Computed values

Formula; Space group; System; Theory; Result; measured
W3MoS8; Pmm2; -; GFN1-xTB (tight binding); volume 17.2 Å³/atom; -
Rb2Mn3SnO9; P63/m; -; DFT (r2SCAN); magnetic moment 0.60 μB/atom; -
CuAl2-type chromium diantimonide; -; ferromagnetic (001) sheets with alternating magnetization; rSCAN; "density of states within about 0.4 eV of the Fermi level 0.832 states/eV per atom; largest spin moment on one atom 2.772 μB"; CrSb2 (phase not stated): ordered moment 1.94 μB (for Cr, 4 K, neutron diffraction)
Cs2ZnSnI6 (cesium zinc tin iodide); P4/m; -; PET-OMat-S (machine-learned potential); formation energy -1.03 eV/atom; -
anatase titanium dioxide; I41/amd; under uniaxial strain of +1% in the [001] direction; DFT-LDA; lowest optical phonon at the zone centre (negative if imaginary) 160.2 cm⁻¹; -
SrAl2Si2 (strontium aluminum silicide); P-3m1; pressurized to 3 GPa; DFT (PBE); volume 21.8 Å³/atom; -
B2 ZrRu; Pm-3m; -; DFT (PBEsol); bulk modulus 199 GPa; -
TiSi3C4; P3m1; -; DFT-LDA; volume 10.8 Å³/atom; -